DFT results

FeV2S4 (Pm) was studied in PBEsol, where its volume per atom equals 15.4 Å3/atom.